First-principles data

- Co, (0001) film, about 12 Å thick, with Rh for the outermost Co: LDA near-Fermi-level density of states (DOS, window half-width ≈ 0.2 eV) 1.234 states/eV per atom, spin polarization near EF -14.50 %, largest local magnetic moment (spin contribution) 1.736 μB
- PtCu5 (space group P-3m1), (10-10) surface, 9.1 Å film: r2SCAN near-Fermi-level density of states (DOS, window half-width ≈ 0.2 eV) 0.357 states/eV per atom
- YCI (space group C2/m, #12), two-dimensional crystal, 1 layer: LDA near-Fermi-level density of states (DOS, window half-width ≈ 0.2 eV) 0.255 states/eV per atom
- rock-salt titanium mononitride: rev-vdW-DF2 near-Fermi-level density of states (DOS, window half-width ≈ 0.2 eV) 0.399 states/eV per atom, mean magnitude of the group velocity on the Fermi surface 7.325 10⁵ m/s